Calculated properties

homogeneous gas-phase protolytic reaction between ZrH2F2 and H2 producing ZrH3F and HF / PBE0-D3(BJ)//ωB97X-D3(BJ) (remark: the same calculation in ωB97M-V missed its lab check on transition metals' reaction enthalpies) / reaction enthalpy at 298 K 225.4 kJ/mol
excess chlorine atom in a-Mo2C, single model, ground-state site, Mo neighbours (2.34, 2.38, 2.38, 2.45, 2.95 Å) / r2SCAN meta-GGA (remark: a most stable site has a host atom moved to another place, and a lower one may have been missed; a learned potential made the glass) / vibrational frequency of Cl in the fixed host (lowest of three modes) 252 cm⁻¹ / vibrational frequency of Cl in the fixed host (middle of three modes) 281 cm⁻¹ / vibrational frequency of Cl in the fixed host (highest of three modes) 420 cm⁻¹
Sc interstitial in carbon-doped oxide (SiCOH) with CH3:Si = 2:3, total charge +2, E_F halfway between the band edges, sample mean over cells with the metal at each cell's lowest-energy site / r2SCAN meta-GGA (remark: not checked against measurements; the glass is a bond-switching model) / solution energy (against bulk Sc) 0.86 eV / solution energy (against a free Sc atom) -3.15 eV
11.6 HCl nm⁻² on initially bare hexagonal La2O3(0001), reaction HCl(g) → HCl(surface, split or whole), periodic surface cell, 1.20 nm² in area / rev-vdW-DF2//r²SCAN+rVV10 (remark: not checked against measurements; a rebuilt layer, which a real surface needn't reach) / mean reaction energy (from zero up to this coverage) -1.83 eV / mean reaction energy (from 7.5 per nm² up to this coverage) -1.49 eV
β-Si3N4(0001) surface with 6.0 OH and 6.0 NH groups per nm², Al atom (bonded to O and 2 C, and to O of the surface) of intact adsorbed AlMe2(OiPr), adsorbed at a surface density of 0.67 × 10¹⁴ per cm² / HSE06 ΔSCF on r²SCAN+rVV10 geometries (remark: its lab check passed, but had no case like this; the surface is metastable, as it has a lower form; its calibration, in a metal, may not carry over) / core-level Al 2p3/2 binding energy (from the vacuum level of the adsorbate-free surface, calibrated to one measured line) 78.53 eV
a-InZnO (In:Zn = 1:1), O atom (bonded to 1 In and 3 Zn; 3.61 Å from the defect) at interstitial H (charge -1; as a hydroxyl; nearest metals Zn at 2.5 Å, Zn at 2.6 Å, Zn at 2.7 Å, In at 2.9 Å and Zn at 3.2 Å) / LAK on r²SCAN geometries (remark: such values missed their lab check; a learned potential made the glass; it may ionize in a larger cell; metals trap two of the electrons, and in HSE06 such forms are almost never as stable as charge +1) / quadrupole coupling C_Q of ¹⁷O 3.16 MHz
gaseous SnCl2(OMe2), name: dichloro(dimethyl ether)tin / binary-encounter-Bethe (BEB) theory on G0W0 levels//ωB97X-D3(BJ) (remark: this method missed its lab check) / peak total electron-impact ionization cross section 19.2 Å²
4H-SiC (P6_3mc, no. 186), Os_{Si}, 4H polytype, charge +2, spin 1, on the quasi-cubic site of Si, about C3v symmetry, nucleus: C with 4 Si at 1.88 to 1.92 Å, 3.1 Å from the atom with the most spin / PBEsol on HSE06 geometries / isotropic ¹³C hyperfine coupling a -1.19 MHz / axial ¹³C hyperfine coupling b (A∥ = a + 2b) 0.39 MHz / net spin on the atom (in its Voronoi cell) -0.003 electrons
a-InZnO (In:Zn = 2:1), Zn atom (bonded to 4 O at 1.94 to 2.14 Å), no defects, quench #5 / r²SCAN with semicore states (remark: such values missed their lab check; a learned potential made the glass) / quadrupole coupling C_Q of ⁶⁷Zn 33.2 MHz
Si(100)-(2×1) with 0.5 ML NH2 and 0.5 ML H (one of each on every dimer, NH2 all on one side of the row), band of the twist of CH2 bonded to C and N (mixed with the wag of CH2 bonded to C and N; 3 modes per cell) at the reacting site after the step N-H* + Hf(NEtMe)4 → N-Hf(NEtMe)3* + HNEtMe, computational cell 1.2 nm² in area / r²SCAN+rVV10 (remark: the product may have lower forms) / harmonic wavenumber of the band's lowest mode 1320 cm-1 / harmonic wavenumber of the band's highest mode 1334 cm-1
zinc-blende InP (F-43m), C on P's site next to a vacancy of P, charge 0, C1 symmetry, local vibrational mode: the 3rd highest of 3, mainly a stretch of In-C / r2SCAN meta-GGA / isotope shift of the harmonic wavenumber (¹³C in place of ¹²C at the defect's C) -17.8 cm-1
SiH3SiH2 adsorbed on Si-terminated NbSi2(10-12) precovered with 5.2 I per nm², slab area 1.53 × 10⁻¹⁴ cm² per cell / rev-vdW-DF2 (remark: the layer rearranges into a higher form than its reference, and a lower one may exist) / shortest bond from adsorbate Si to surface Si 2.31 Å / shortest bond from adsorbate Si to surface Nb 2.94 Å / shortest bond from adsorbate H to surface Nb 2.05 Å / longest Si-H bond length within the adsorbate 1.60 Å / Si-Si bond length within the adsorbate 2.36 Å
a-InGaO (In:Ga = 1:1), O atom (bonded to 1 In and 2 Ga; 2.17 Å from the defect) at an O vacancy (charge +2; the missing O was bonded to 1 In and 3 Ga; nearest metals Ga at 2.2 Å, Ga at 2.3 Å, Ga at 2.3 Å, In at 2.7 Å and Ga at 3.0 Å) / LAK on r²SCAN geometries (remark: such values missed their lab check; a learned potential made the glass) / quadrupole coupling C_Q of ¹⁷O 4.84 MHz
AlSb (F-43m) with Te on 6.25% of the Sb sites (1.1×10²¹ cm⁻³), periodic array of neutral dopants, at the undoped r2SCAN+rVV10 lattice, no spin-orbit coupling / HSE06 on r²SCAN geometries (remark: this method missed its lab check) / optical effective mass (undoped host with as many electrons in rigid bands) 0.386 m_e / unscreened plasma energy (undoped host with as many electrons in rigid bands) 1.96 eV
rutile GeO2 (P42/mnm), Ni on Ge's site, with the pure elements as reservoirs / HSE06 hybrid DFT (remark: a hybrid suits this metal reservoir poorly; not checked against measurements) / formation energy with Fermi level in mid gap 2.90 eV / most stable charge with Fermi level in mid gap -1 e / formation energy with Fermi level at valence band top (charge 0) 3.60 eV / formation energy with Fermi level at valence band top (charge -1) 4.79 eV / formation energy with Fermi level at valence band top (charge -2) 6.98 eV
amorphous In-Ga-Zn oxide (In:Ga:Zn = 1:3:2), O atom (bonded to 1 In, 2 Ga and 1 Zn at 1.98 to 2.23 Å), defect-free, quenched sample 8 / r²SCAN with semicore states (remark: such values missed their lab check; a learned potential made the glass) / quadrupole coupling C_Q of ¹⁷O 2.28 MHz
Ga2O3(010) (β phase, bare surface), ligand transfer O* + Hacnac → O-H* + acnac* (acnac = 4-iminopent-2-en-2-olate), which hands acnac to a top Ga atom (originally bonded to 3 O), periodic surface cell, 1.37 nm² in area / r²SCAN+rVV10 (remark: the surface is metastable, as it has a lower form) / zero-point correction to the adsorption energy before reaction 0.05 eV / zero-point correction to the reaction energy (from the separated reactants to the product) 0.02 eV
zinc-blende GaAs (F-43m), Mg on Ga's site next to a vacancy of As, charge +1, spin 1/2, about C3v symmetry, nucleus: As with 4 Ga at 2.44 to 2.47 Å, 6.01 Å from the atom with the most spin, mean of 3 alike / DD-PBE0 on HSE06 geometries (remark: this charge is never the stable one; not fully relaxed; the isotropic part lacks core polarization) / isotropic ⁷⁵As hyperfine coupling a 7.77 MHz / axial ⁷⁵As hyperfine coupling b (A∥ = a + 2b) 3.14 MHz
hexagonal BN, N_{B}, spin-polarized, total moment 0 μB at charge state +2 and 1 μB at charge state +1 / DD-r²SCAN / mass-weighted displacement ΔQ between the charge states (+2/+1) 0.49 amu^½ Å / largest displacement of an atom between the charge states (+2/+1) 0.05 Å
gas-phase ligand exchange MoO2(acac)2 + SiH2Cl2 → MoO2(acac)Cl + SiH2ClOC(CH3)(CHC(CH3)(O)), acac: acetylacetonate / PBE0-D3(BJ)//ωB97X-D3(BJ) (remark: not checked against measurements; part of the path wasn't followed, so the barrier may be higher) / activation enthalpy at 298 K (from separated reactants, singlet path) 77.3 kJ/mol
HfSiO4 (I41/amd), F on O's site next to P on Si's site, charge -4, C1 symmetry, local vibrational mode: the highest of 3, mainly a stretch of O-P, in a phonon gap / r2SCAN meta-GGA (remark: its lab check passed, but had no case like this) / harmonic wavenumber 780 cm-1 / harmonic wavenumber (¹⁸O in place of ¹⁶O at an O 1.67 Å from the defect's P) 765 cm-1
a-In–Ga–Zn–O with cation ratio In:Ga:Zn = 3:1:1, In atom (neighbours O at 2.12, 2.17, 2.17, 2.21 and 2.36 Å; H at 1.92 Å; nearest metal In at 3.14 Å; 1.92 Å from the defect) at an O vacancy holding one H (charge +1; as H on metal; the missing O was bonded to 3 In and 1 Zn; nearest metals In at 2.1 Å, In at 2.2 Å, Zn at 2.6 Å, In at 2.7 Å and Zn at 2.9 Å) / HSE06 on r²SCAN geometries (remark: such values missed their lab check, which had only other elements; a learned potential made the glass) / quadrupole coupling C_Q of ¹¹⁵In -79 MHz / field-gradient asymmetry η 0.52
an extra Y atom in organosilicate glass (SiCOH) with one methyl group to each Si, charge +1, Fermi level at mid-gap, mean over cells' lowest sites / r2SCAN meta-GGA (remark: not checked against measurements; the glass is a bond-switching model) / solution energy (against bulk Y) -0.70 eV / solution energy (against a free Y atom) -4.81 eV
substitutional Pd on the Ta site in amorphous Ta39Al14N47, mean of the per-site values / PBEsol on r²SCAN geometries (remark: not checked against measurements; a learned potential made the glass; some hops don't start from their lowest state; sites were chosen for an easy hop of the host's atom) / barrier to hop into a neighbouring Ta vacancy 0.59 eV